PBEsol on HSE06 geometries gives a Mg–Mg defect pair (Mg_Al–Mg_Al) in α-Al2O3 (charge +1, spin 3/2, about C1 symmetry, nucleus: O with 4 Al at 1.87 to 2.04 Å, 2.49 Å from the atom with the most spin) (remark: the ground state is unsure) an a_iso(¹⁷O) of -3.57 MHz, an anisotropic ¹⁷O hyperfine coupling constant b (A∥ = a + 2b) of -8.89 MHz, an oxygen-17 quadrupole coupling constant (QCC) of -1.12 MHz and a N↑ − N↓ in the atom's Voronoi cell of 0.167 electrons.